Computed values

tetragonal calcium gold germanide CaAu6Ge2 [P4/mmm, No. 123], Pd at the Au position (Pd_Au) (12-fold site), 1 out of 24 / PET-OMat-S (machine-learned potential) / substitution energy: -0.1 eV